When Rh2AgZn3 (P4/mmm, tetragonal) is calculated with HSE06, the computed band gap is 0.0 eV. When Ta2NbRuN4 (Pmm2, orthorhombic) is calculated with PBEsol, the lowest optical phonon at the zone centre (negative if imaginary) is -215.2 cm⁻¹.